Q: What does HSE06 on r2SCAN geometries give for an O atom (neighbours Ga at 1.83 Å (which has 4 O), Zn at 1.94 Å (4 O), In at 2.06 Å (4 O); 2.85 Å from the defect) at an O vacancy (charge +1; the missing O was bonded to 1 In, 1 Ga and 1 Zn; nearest metals In at 1.7 Å, Zn at 1.9 Å, Ga at 2.7 Å, Zn at 2.9 Å and Zn at 3.6 Å) in InGaZnO<sub>4</sub> (amorphous, low density, 4.75 g/cm³) (remark: a learned potential made the glass; this form is never the stable one in HSE06)?
A: The s-orbital spin population in the atom's PAW sphere is 0.006 electrons and the p-orbital spin population in the atom's PAW sphere is 0.039 electrons.